DFT results

LAK on r2SCAN geometries run on InGaZnO4 in a low-density amorphous state at 5.53 g/cm³, O atom (neighbours Ga at 1.86 Å (which has 4 O), Zn at 1.96 Å (4 O), Zn at 2.00 Å (4 O), Zn at 2.24 Å (4 O); 2.81 Å from the defect) at interstitial H (charge -1; as H on metal; nearest metals Zn at 1.6 Å, Ga at 2.0 Å, Zn at 3.0 Å, Zn at 3.1 Å and In at 3.2 Å) (remark: such values missed their lab check; a learned potential made the glass; usually not the lowest form at this charge) finished: quadrupole coupling C_Q of ¹⁷O = -2.39 MHz, field-gradient asymmetry η = 0.64